Calculated properties

* tetragonal Ba2Pt4AgBi3 (P-4m2, no. 115): r2SCAN+rVV10 field gradient's asymmetry (Ba) 0.28
* orthorhombic MnCo3Pt4 (Pmma, no. 51): r2SCAN field gradient's asymmetry (Mn) 0.13
* monoclinic RuRh3Pt4 (C2/m, no. 12): r2SCAN field gradient's asymmetry (Ru) 0.25
* triclinic RhPd3Pt8 (P1, no. 1): r2SCAN field gradient's asymmetry (Rh) 0.40
* orthorhombic TlGaSnSe3 (Cmcm, no. 63), Mössbauer signal from 119Sn nuclei: r2SCAN+rVV10 field gradient's asymmetry (Sn) 0.17
* orthorhombic La2EuPt3Pb3 (Amm2, no. 38): r2SCAN field gradient's asymmetry (La) 0.19, field gradient's asymmetry (Eu) 0.20
* monoclinic LiMn3S6 (C2/m, no. 12): r2SCAN field gradient's asymmetry (Li) 0.05
* tetragonal Ti2CoNiPt2Al2 (P-4m2, no. 115): r2SCAN field gradient's asymmetry (Ti) 0.09, field gradient Vzz (Co) -0.45 ×10²¹ V/m², field gradient's asymmetry (Co) 0.19
* Ag2HgGeTe2Se2 (Fmm2): r2SCAN+rVV10 field gradient's asymmetry (Ag) 0.34, field gradient Vzz (Hg) -15.6 ×10²¹ V/m², field gradient's asymmetry (Hg) 0.77, quadrupole coupling size (Hg) 146 MHz, highest NQR line (Hg) 79.8 MHz
* orthorhombic WFe5Ir6 (Immm, no. 71): r2SCAN field gradient's asymmetry (W) 0.47
* triclinic Ag2NiGeS4 (P1, no. 1): r2SCAN field gradient's asymmetry (Ni) 0.63, field gradient's asymmetry (Ge) 0.65
* orthorhombic ordered LaPt3Sn0.5Si0.5 (Pmmn, no. 59): r2SCAN field gradient's asymmetry (La) 0.11
* monoclinic HfPdAu4 (C2/m, no. 12): r2SCAN field gradient's asymmetry (Hf) 0.02
* orthorhombic WRhPt4 (Pmmm, no. 47): r2SCAN field gradient's asymmetry (W) 0.62
* EuAu2Ge2 (I4/mmm): r2SCAN field gradient's asymmetry (Eu) 0.23, field gradient Vzz (Au) -5.11 ×10²¹ V/m², field gradient's asymmetry (Au) 0.01
* tetragonal La2ScPt4Ge3 (P-4m2, no. 115): r2SCAN field gradient's asymmetry (La) 0.16
* tetragonal MgTi2CoIr2Ga2 (P-4m2, no. 115): r2SCAN field gradient's asymmetry (Ga) 0.64
* TaS4At (P-1): r2SCAN+rVV10 field gradient's asymmetry (Ta) 0.12, field gradient's asymmetry (At) 0.23
* tetragonal LaPt2Zn4 (P42/mnm, no. 136): r2SCAN field gradient's asymmetry (La) 0.06, field gradient Vzz (Pt) 34.5 ×10²¹ V/m², field gradient's asymmetry (Pt) 0.09
* orthorhombic RbUOsO6 (Imma, no. 74): r2SCAN field gradient's asymmetry (Rb) 0.24, field gradient Vzz (Os) -18.9 ×10²¹ V/m², field gradient's asymmetry (Os) 0.12
* tetragonal Pt2MnAl (I4/mmm, no. 139): r2SCAN field gradient's asymmetry (Al) 0.00, quadrupole coupling size (Al) 0.147 MHz, highest NQR line (Al) 0.044 MHz
* Sc2Pt3Si2 (Pbam): r2SCAN field gradient's asymmetry (Si) 0.45
* tetragonal LaPd2PtSi (I4mm, no. 107): r2SCAN field gradient's asymmetry (Pd) 0.47
* tetragonal AgCuHgSiS4 (I-4, no. 82): r2SCAN field gradient's asymmetry (Hg) 0.00, quadrupole coupling size (Hg) 186 MHz, highest NQR line (Hg) 92.8 MHz, field gradient Vzz (Si) -0.24 ×10²¹ V/m²
* orthorhombic AgPdIrO4 (Imma, no. 74): r2SCAN field gradient's asymmetry (Ag) 0.29, field gradient Vzz (Ir) 26.7 ×10²¹ V/m², field gradient's asymmetry (Ir) 0.80, quadrupole coupling size (Ir) 527 MHz, highest NQR line (Ir) 291 MHz
* orthorhombic Sc2RuIrGa4 (Amm2, no. 38): r2SCAN field gradient's asymmetry (Ru) 0.37, field gradient Vzz (Ir) 18.5 ×10²¹ V/m², field gradient's asymmetry (Ir) 0.33
* orthorhombic Ba2GaGeAs (Pmmn, no. 59): r2SCAN+rVV10 field gradient's asymmetry (Ge) 0.45
* orthorhombic Y3RhIr2ZnSn2 (Amm2, no. 38): r2SCAN field gradient's asymmetry (Sn) 0.15
* orthorhombic CoPt (Cmcm, no. 63): r2SCAN field gradient's asymmetry (Co) 0.88, field gradient Vzz (Pt) -8.18 ×10²¹ V/m², field gradient's asymmetry (Pt) 0.06
* rhombohedral Fe3Ir (R-3m, no. 166): r2SCAN field gradient's asymmetry (Fe) 0.73, field gradient Vzz (Ir) -4.99 ×10²¹ V/m², field gradient's asymmetry (Ir) 0.00, quadrupole coupling size (Ir) 98.4 MHz, highest NQR line (Ir) 49.2 MHz
* Ti2CuAu2 (C2/m): r2SCAN field gradient's asymmetry (Cu) 0.43
* monoclinic Rh2Pt5 (C2/m, no. 12): r2SCAN field gradient's asymmetry (Rh) 0.70